{"compound": "Sc2InN3", "space_group": "P-3m1", "system": "Pb substituting for In, under +3% of biaxial strain in the (0001) plane ({111} on the underlying cubic axes), 1 in 4", "method": "DFT-LDA", "lattice parameter along the a axis [Å]": 3.287, "cell parameter along the c axis [Å]": 7.686, "⟨dNN⟩ (dopant site, 6-fold coordination) [Å]": 2.400, "relative variation of the volume per atom [%]": 1.567}